Calculated properties

When SrSnS₂ [#31] is calculated with r2SCAN+rVV10, the EFG tensor eigenvalue Vzz for Sr is 2.27 ×10²¹ V/m², the (Vxx − Vyy)/Vzz at the Sr site is 0.60, the Sr quadrupolar coupling constant CQ (absolute value) is 16.7 MHz, the frequency of the uppermost Sr NQR line is 2.71 MHz, the EFG tensor eigenvalue Vzz for Sn is 6.78 ×10²¹ V/m² and the (Vxx − Vyy)/Vzz at the Sn site is 0.43.

When Hf₂AsN [#160] is calculated with r²SCAN, the electronic DOS at the Fermi energy is 0.068 per eV per atom.

We ran r²SCAN on BaMg₄AgZn₂ [#166] and found that its electronic DOS at the Fermi energy is 0.43 per eV per atom.

When LiTl2MoF6 [Fm-3m] is calculated with r2SCAN+U, the total magnetic moment per atom is 0.30 μB per atom.

We ran r²SCAN on CuGa₃As₂Se₂ [#115] and found that its pressure derivative of the band gap is 77.2 meV/GPa, its calculated V(dE_g/dV) is -5.46 eV, its calculated hydrostatic deformation potential of the lowest direct gap (dE/d ln V) is -5.46 eV and its K is 70.7 GPa.

We ran r²SCAN on PbAl2Ti2O8 [P-3] and found that its EFG tensor eigenvalue Vzz for Pb is -1.06 ×10²¹ V/m², its (Vxx − Vyy)/Vzz at the Pb site is 0.00, its EFG tensor eigenvalue Vzz for Al is -0.34 ×10²¹ V/m², its (Vxx − Vyy)/Vzz at the Al site is 0.00, its Al quadrupolar coupling constant CQ (absolute value) is 1.20 MHz and its frequency of the uppermost Al NQR line is 0.360 MHz.

We ran r²SCAN on Ti₄AuSi₄ [#12] and found that its atomic volume is 15.2 A^3/atom.

We ran r²SCAN on Bi₃OsO₇ [#4] and found that its energy above the convex hull is 16 meV/atom, its atomisation energy per atom is 4.42 eV/atom, its mass density is 9.70 g/cm³ and its formation energy E_f calculated with spin–orbit coupling (SOC) is -1.119 eV/atom.

When LaFeRuGe2 [I-4m2] is calculated with r²SCAN, the ħω_p is 2.21 eV, the rms electron group velocity at EF is 2.60 ×10⁵ m/s, the figure of merit ρ0λ is 28.2 ×10⁻¹⁶ Ω m², the smallest principal plasma frequency is 2.18 eV, the maximum Drude plasma frequency is 2.23 eV and the resistivity scaling figure of merit ρλ for the best axis is 27.3 ×10⁻¹⁶ Ω m².

We ran r²SCAN on Pd₇Cu₂Au₃ [#69] and found that its shortest Cu–Au distance is 2.71 angstrom, its shortest Pd–Pd bond length is 2.72 angstrom and its shortest Pd–Au distance is 2.75 angstrom.

When Hg₃BeTe₄ [#215] is calculated with r2SCAN+rVV10, the pressure derivative of the band gap is 79.5 meV/GPa, the calculated V(dE_g/dV) is -3.75 eV, the calculated hydrostatic deformation potential of the lowest direct gap (dE/d ln V) is -3.75 eV and the K is 47.2 GPa.

When Ca₂ScRhO₆ [#14] is calculated with r²SCAN, the atomic volume is 11.8 A^3/atom.